hybrid DFT (HSE06) predicts that an O vacancy decorated with SH near the interface of amorphous HfO2 on amorphous In2O3 (d_int = 0.6 Å (in a-In2O3, from interface #1)) (remark: one site in one model; the glass itself may hold the carrier; the passivant doesn't stay bonded at the defect; includes a wider rearrangement of the stack; this method missed its lab check) has a (+3/+1) charge transition level above the VBM of amorphous In2O3 of 1.85 eV.